Computed values

- PtPd₂NiSi₄ in Pm, #6, +2% isotropic strain within the (001) plane: LDA average volume per atom 14.0 Å3/atom
- O-form P₂O₅: LAK theoretical electronic band gap 6.52 eV; vs lab value: P2O5 (amorphous): optical gap = 8.6 eV (UV absorption edge)